Computed values

1. Th$_2$VMn$_3$ [P6$_3$/mmc]: r2SCAN+rVV10 density 9.45 g/cm3, E$_{coh}$ 4.68 eV per atom, electronic density of states at the Fermi level N(E$_F$) 0.786 per eV per atom
2. LiSm$_2$YTe$_5$ [C2/m]: r2SCAN (remark: 4f levels left out) calculated minimum vertical gap between the valence and conduction bands 1.60 eV
3. Rh$_2$ZrO$_5$ [P-1]: r2SCAN density 6.74 g/cm3, E$_{coh}$ 5.68 eV per atom
4. Mg$_7$Ga$_4$ [P-6m2]: r2SCAN density 3.39 g/cm3, decomposition energy (negative if stable) 12 meV per atom, E$_{coh}$ 2.27 eV per atom, electronic density of states at the Fermi level N(E$_F$) 0.28 per eV per atom
5. Pd$_3$B$_2$ [Pm]: the learned potential PET-MAD, at its own relaxed structure and not DFT's mean atomic volume of the MLFF-optimized structure 12.29 Å³/atom, MLFF-predicted E$_{form}$ after MLFF relaxation -0.085 eV per atom, MLIP energy above competing phases (MLIP-relaxed structures) 165 meV per atom
6. NiGe$_{35}$Si$_4$ [I-4]: r2SCAN magnetization M 0.00 μB/atom
7. V$_3$Cr$_5$Ag$_2$ [P4/mmm]: r2SCAN magnetization M 0.32 μB/atom
8. ordered Sn$_{0.5}$Ge$_{0.5}$As [I-42d]: HSE06 calculated bandgap 0.00 eV